the Mg$_2$Ag$_5$Sn (010) surface (Pbam) was studied in r2SCAN meta-GGA, where its work function φ equals 4.3 eV.
Within r²SCAN+rVV10, the NaBC (0001) surface (P6$_3$/mmc) is found to have a work function φ of 3.0 eV.
Within r2SCAN meta-GGA, the Ti$_4$GeC$_3$ MAX phase (10-10) surface is found to have a work function φ of 4.0 eV.
Within r2SCAN meta-GGA, the Ti$_3$MoC$_3$ (010) surface (Cmcm) is found to have a work function φ of 4.0 eV.
Within r2SCAN meta-GGA, the V$_5$Ge$_3$B (11-20) surface (P6$_3$/mcm) is found to have a work function φ of 4.6 eV.
the Ti$_3$SnC$_2$ MAX phase (0001) surface (P6$_3$/mmc) was studied in r²SCAN+rVV10, where its work function φ equals 4.9 eV.
Within r2SCAN meta-GGA, the Cr$_3$IrN (111) surface (Pm-3m) is found to have a work function φ of 4.9 eV.
Within vdW-DF-cx, the (0001) surface plane of tsumoite (BiTe) is found to have a work function φ of 4.8 eV.
Within r2SCAN meta-GGA, the ThGeTe (001) surface (I4/mmm) is found to have a work function φ of 4.9 eV.
Within r2SCAN meta-GGA, the GdNi$_2$Sn$_2$ (112) surface (P4/nmm) is found to have a work function φ of 4.1 eV.
Within r2SCAN meta-GGA, the PdTlAs (001) surface (P4/nmm) is found to have a work function φ of 3.5 eV.
the WSi (110) surface (P2$_1$3) was studied in r2SCAN meta-GGA, where its work function φ equals 4.9 eV.